At the r²SCAN level, Ir2 Ti5 V1 in P-4m2, no. 115 shows a mean Bader basin volume (Ti) of 11.1 Å³, a mean Bader basin volume (V) of 12.9 Å³ and a mean Bader basin volume (Ir) of 27.0 Å³. At the r²SCAN level, C3 Ca3 Se1 in P1, no. 1 shows a distance to the next valence band of 0.75 eV. At the HSE level, FeVO4 in Cmcm shows a calculated least direct gap of 3.36 eV. As measured, FeVO4 (P-1) has an optical gap of 2.1 eV. At the r2SCAN+rVV10 level, C12H13BF2O4 in P-1 shows a field gradient Vzz (B) of 0.53 ×10²¹ V/m², a field gradient's asymmetry (B) of 0.08, a quadrupole coupling size (B) of 0.524 MHz and a highest NQR line (B) of 0.262 MHz. At the r²SCAN level, Ag3 La1 Si2 in C2/m, no. 12 shows an absorption of a small sphere in water (400 to 700 nm) of 17 μm²/μm³ and an absorption of a small sphere in water (700 to 1350 nm) of 7.1 μm²/μm³. According to r²SCAN, Ti6SnBi2 in P-62m has an elastic constant (C11) of 155 GPa, an elastic constant (C12) of 113 GPa, an elastic constant (C13) of 77.4 GPa, an elastic constant (C33) of 142 GPa and an elastic constant (C44) of 42.9 GPa. According to r2SCAN+U, Co1 F6 Sr1 Zn1 in P-31c, no. 163 has a mean electron effective mass of 32.00 m_e. At the r2SCAN with spin–orbit coupling level, Bi1 Cl6 Cu1 Fr2 in Fm-3m, no. 225 shows a valence spin splitting of 0.00 meV, a valence spin splitting coefficient α of 0.00 eV Å, a conduction spin splitting of 0.00 meV and a conduction spin splitting coefficient α of 0.00 eV Å.